amorphous Al2O3 film surface with an areal OH density of 7.2/nm², reaction O-[C4H12NSi]* + MoO2Br2 → O-MoOBr2(O[C4H12NSi])* at a full inhibitor layer of bis(dimethylamino)dimethylsilane (bound by SiMe2(NMe2)2 + H* → SiC4H12N* + C2H7N; 1.8 per nm²), less one molecule per cell,, 1.11 nm² periodic slab, gas held at 10 Pa by transition-state theory on r2SCAN+rVV10 (remark: not checked against measurements; an unconfirmed saddle; one patch of a glass that a learned potential made; other bonds change too; the product can fall back, so it assumes a further step that takes 1 s; the slab has a lower form; with estimated vibrations) → log10 of the net rate per site in s⁻¹, ignoring competing reactions (250 °C) -4.7, log10 of the net rate per site in s⁻¹, ignoring competing reactions (400 °C) -6.4, log10 of the net rate per site in s⁻¹, ignoring competing reactions (550 °C) -7.8
W(110) (clean surface), reaction HfCl4 → HfCl3* + Cl* at a full inhibitor layer of C6H6 (bound by C6H6 → C6H5* + ½ H2; 2.7 per nm²), less one molecule per cell,, 1.48 nm² periodic slab, gas held at 10 Pa by transition-state theory on rev-vdW-DF2//r2SCAN+rVV10 (remark: not checked against measurements; from a constrained structure, not a true saddle; its electronic state is in doubt; the product can fall back, so it assumes a further step that takes 1 s; with estimated vibrations) → log10 of the net rate per site in s⁻¹, ignoring competing reactions (150 °C) 0.9, log10 of the net rate per site in s⁻¹, ignoring competing reactions (250 °C) 0.8, log10 of the net rate per site in s⁻¹, ignoring competing reactions (350 °C) 0.7
methylated a-SiO2 (SiOCH model) with 2.8 Si-CH3 and 1.4 OH per nm², reaction [C2H3O2]* + HfCl4 → Cl* + [C2H3O2]HfCl3 at a full inhibitor layer of acetic acid (bound by AcOH + OH* → C2H3O2* + H2O; 0.7 per nm²), 1.45 nm² periodic slab, gas held at 10 Pa by transition-state theory on optB88-vdW//r2SCAN+rVV10 (remark: not checked against measurements; one patch of a glass that a learned potential made; the slab may have a lower form; with estimated vibrations) → log10 of the net rate per site in s⁻¹, ignoring competing reactions (150 °C) -4.1, log10 of the net rate per site in s⁻¹, ignoring competing reactions (250 °C) -3.4, log10 of the net rate per site in s⁻¹, ignoring competing reactions (350 °C) -3.1
Cu2O(100) with 5.6 bridging OH per nm² (a model of copper's native oxide), reaction Ru(EtCp)2 → C14H17Ru* + H* (by C-H scission, and then H2O leaves to the gas; Ru(EtCp)2 = bis(ethylcyclopentadienyl)ruthenium) at a full inhibitor layer of ethanol (bound by EtOH + OH* → C2H5O* + H2O; 5.6 per nm²), less one molecule per cell,, 1.43 nm² cell, gas at 10 Pa by transition-state theory on HSE06-D3(BJ)//r2SCAN+rVV10 (remark: not checked against measurements; from a constrained structure, not a true saddle; the highest top is that of the by-product's leaving; with estimated vibrations) → log10 of the net rate per site in s⁻¹, ignoring competing reactions (150 °C) -15.3, log10 of the net rate per site in s⁻¹, ignoring competing reactions (250 °C) -12.4, log10 of the net rate per site in s⁻¹, ignoring competing reactions (350 °C) -10.5